DFT results

B3LYP-D4/C-PCM predicts that the first transition state of Zr-O bond breaking in the aqueous etching of ZrO2 by HF (modeled with the Zr(OH)3-OZr(OH)3 cluster) (no further explicit waters, etchant at 1 mol/L, a path on which the metal first binds the new group; at this point: Zr-F forms and H transfer) has an interatomic distance r(Zr-O) for the bond to the departing group of 1.983 Å, an imaginary frequency (absolute value) of 74 cm-1, an internuclear distance of the nascent Zr–F bond of 3.141 Å and a bond angle between the attacking and departing groups of 82 deg.